Simulation summary

r2SCAN with spin-orbit coupling, self-consistent predicts that Y₂Fe₂CoIr (C2/m, No. 12) has a magnetic anisotropy energy density K calculated self-consistently with r²SCAN of 3.05 MJ/m³ and an E_MCA per magnetic atom (self-consistent r2SCAN+SOC) of 0.639 meV.
r2SCAN with spin-orbit coupling, self-consistent predicts that HfFe₄P₂ (P4₂/mnm, No. 136) has a magnetic anisotropy energy density K calculated self-consistently with r²SCAN of 0.75 MJ/m³ and an E_MCA per magnetic atom (self-consistent r2SCAN+SOC) of 0.104 meV.
r2SCAN with spin-orbit coupling, self-consistent predicts that iron platinum (Imma, No. 74) has a magnetic anisotropy energy density K calculated self-consistently with r²SCAN of 6.77 MJ/m³ and an E_MCA per magnetic atom (self-consistent r2SCAN+SOC) of 1.177 meV.
r2SCAN with spin-orbit coupling, self-consistent gives Ta2Mn3Co (R-3m) a magnetic anisotropy energy density K calculated self-consistently with r²SCAN of 9.83 MJ/m³ and an E_MCA per magnetic atom (self-consistent r2SCAN+SOC) of 1.263 meV.
r2SCAN with spin-orbit coupling, self-consistent gives Y₄Co₁₈NiOs (Imm2, No. 44) a magnetic anisotropy energy density K calculated self-consistently with r²SCAN of 1.80 MJ/m³ and an E_MCA per magnetic atom (self-consistent r2SCAN+SOC) of 0.199 meV.
r2SCAN with spin-orbit coupling, self-consistent predicts that Fe₆SiAs₂ (P-62m, No. 189) has a magnetic anisotropy energy density K calculated self-consistently with r²SCAN of 0.64 MJ/m³ and an E_MCA per magnetic atom (self-consistent r2SCAN+SOC) of 0.075 meV.
r2SCAN with spin-orbit coupling, self-consistent predicts that Fe₂IrBe (Imma, No. 74) has a magnetic anisotropy energy density K calculated self-consistently with r²SCAN of 0.64 MJ/m³ and an E_MCA per magnetic atom (self-consistent r2SCAN+SOC) of 0.089 meV.
r2SCAN with spin-orbit coupling, self-consistent predicts that Ir₂CoSb (I4/mmm, No. 139) has a magnetic anisotropy energy density K calculated self-consistently with r²SCAN of -3.96 MJ/m³ and an E_MCA per magnetic atom (self-consistent r2SCAN+SOC) of -1.466 meV.
r2SCAN with spin-orbit coupling, self-consistent gives CaCu5-type YCo₅ a magnetic anisotropy energy density K calculated self-consistently with r²SCAN of 6.80 MJ/m³ and an E_MCA per magnetic atom (self-consistent r2SCAN+SOC) of 0.701 meV.
r2SCAN with spin-orbit coupling, self-consistent predicts that Mn₅Ir₃ (Cmmm, No. 65) has a magnetic anisotropy energy density K calculated self-consistently with r²SCAN of 4.10 MJ/m³ and an E_MCA per magnetic atom (self-consistent r2SCAN+SOC) of 0.565 meV.
r2SCAN with spin-orbit coupling, self-consistent gives Fe₈Pd₉Pt₉ (P4/m, No. 83) a magnetic anisotropy energy density K calculated self-consistently with r²SCAN of 4.72 MJ/m³ and an E_MCA per magnetic atom (self-consistent r2SCAN+SOC) of 1.376 meV.
r2SCAN with spin-orbit coupling, self-consistent predicts that Mn₁₁Pb₂As₆ (P-3m1, No. 164) has a magnetic anisotropy energy density K calculated self-consistently with r²SCAN of 10.07 MJ/m³ and an E_MCA per magnetic atom (self-consistent r2SCAN+SOC) of 2.081 meV.
r2SCAN with spin-orbit coupling, self-consistent predicts that Y₄Co₁₉Ir (Amm2, No. 38) has a magnetic anisotropy energy density K calculated self-consistently with r²SCAN of 3.97 MJ/m³ and an E_MCA per magnetic atom (self-consistent r2SCAN+SOC) of 0.441 meV.
the calculation of magnetocrystalline anisotropy (cubic symmetry alone, to second order) gives FeNi7 (Fm-3m) a magnetic anisotropy energy density K calculated self-consistently with r²SCAN of 0.00 MJ/m³, an E_MCA per magnetic atom (self-consistent r2SCAN+SOC) of 0.000 meV, a magnetocrystalline anisotropy field from self-consistent r2SCAN calculations of 0.0 T, an upper bound on (BH)_max from self-consistent r2SCAN of 0 kJ/m³ and a dimensionless magnetic hardness calculated self-consistently with r²SCAN of 0.00.
r2SCAN with spin-orbit coupling, self-consistent gives Mn₂GaPo (P4/nmm, No. 129) a magnetic anisotropy energy density K calculated self-consistently with r²SCAN of -9.03 MJ/m³ and an E_MCA per magnetic atom (self-consistent r2SCAN+SOC) of -2.479 meV.
r2SCAN with spin-orbit coupling, self-consistent predicts that MnScCr2Te6 (P-31m) has a magnetic anisotropy energy density K calculated self-consistently with r²SCAN of -3.53 MJ/m³ and an E_MCA per magnetic atom (self-consistent r2SCAN+SOC) of -1.970 meV.